First-principles data

Within PBEsol+U, Li$_{4}$AuNI$_{2}$ (Immm) is found to have a bulk modulus B of 32 GPa.

Within MACE-MPA-0+D3(BJ) (machine-learned potential), Cs$_{2}$NaSbSe$_{4}$ (I$\bar{4}$2m) is found to have a bulk modulus B of 18 GPa.